DFT results

## In3 Se2 (No. 166)
r²SCAN+rVV10, for the best-conducting or the mean polarisation results
remark: above a zero of ε1 at 1.68 eV that is too damped to count
lowest plasmon energy for the most conductive or the average polarisation: 13.33 eV

## Bi2 La5 Sn2 (No. 64)
r²SCAN, for the best-conducting or the mean polarisation results
remark: above a zero of ε1 at 0.88 eV that is too damped to count
lowest plasmon energy for the most conductive or the average polarisation: 12.61 eV